Simulation summary

Within vdW-DF3-opt1, In6CN2 (C2/m) is found to have a calculated Eg of 0.00 eV.
Within DFT-HSE06, Pt2Ir3Al5 (P4/mmm) is found to have a calculated Eg of 0.00 eV.
Within CHGNet 0.3.0 (machine-learned potential), PuCoC2 (Amm2) (biaxial ε∥ = +1.5%, (001) plane) is found to have an atomic volume of 12.4 Å³ per atom.
Ag7Au (C2/m) (fixed Ag7Cu cell) was studied in r2SCAN+rVV10, where its density of electronic states g(E) within roughly 0.2 eV on either side of the Fermi level equals 0.225 states/eV per atom.
Cd3Dy (I4/mmm) (+2.4% uniaxial deformation along [110]) was studied in SevenNet-l3i5 (machine-learned potential), where its atomic volume equals 23.3 Å³ per atom.
Within DFT-HSE06, Co3Si (P6_3/mmc) (+1% uniaxial deformation along [0001]) is found to have a density of electronic states g(E) within roughly 0.2 eV on either side of the Fermi level of 0.483 states/eV per atom, an energy difference ΔE with respect to the unstrained lattice of 1.383 meV atom⁻¹ and a uniaxial stress (tension positive) of 4.655 GPa.
Within DFT-PBEsol, Ga5N3P2 (R3m) (biaxial ε∥ = +1.5%, (0001) plane) is found to have a density of electronic states g(E) within roughly 0.2 eV on either side of the Fermi level of 0.049 states/eV per atom, an energy difference ΔE with respect to the unstrained lattice of 4.892 meV atom⁻¹ and a mean in-plane normal stress in the tension-positive convention of 3.575 GPa.
Within DFT-r2SCAN, RuRh8 (I4/mmm) is found to have a heat of formation of 0.00 eV/atom.